First-principles data

Q: What does r²SCAN+U give for SrYCoO4 (P1)?
A: The cell volume per atom is 11.9 A^3/atom.

Q: What does r2SCAN give for Ce$_{5}$YP$_{6}$ (C2/m)?
A: The cell volume per atom is 25.4 A^3/atom.

Task: estimate the r2SCAN result for ZrFe$_{5}$ (P6/mmm).
Answer: DOS at the Fermi level 0.51 per eV per atom

Q: What does r2SCAN give for Mg$_{4}$RhPt$_{2}$Au (R-3m)?
A: The Im ε$_{inter}$ at ħω = 0.5 eV is 42, the Im ε$_{inter}$ at ħω = 0.75 eV is 22, the Im ε$_{inter}$ at ħω = 1 eV is 19, the Im ε$_{inter}$ at ħω = 1.25 eV is 20, the Im ε$_{inter}$ at ħω = 1.5 eV is 17 and the Im ε$_{inter}$ at ħω = 2 eV is 14.